DFT results

B3LYP-D4/C-PCM run on 2nd intermediate of Si-O scission in SiO2 wet etching (etchant H3PO4, water solvent, cluster model Si(OH)3-OSiH3), 6 further explicit waters, etchant at 1 mol/L, associative path; at this point: adduct (remark: a structure keeps a stray imaginary mode) finished: length of the Si–O bond to the leaving group = 1.868 Å
ωB97X-D3(BJ) run on gas-phase conversion of SiH2I2 to SiH2IOCH(CH3)2 via protonolysis by CH3CH(CH3)OH with release of HI finished: r_Si–O (new bond in product 1) = 1.63 Å, Si–O Mayer bond order in the first product (new bond) = 1.21, q_Hirshfeld(Si) in product 1 = 0.36 e, newly formed H–I bond distance in product 2 = 1.61 Å, H–I Mayer bond order in the second product (new bond) = 0.99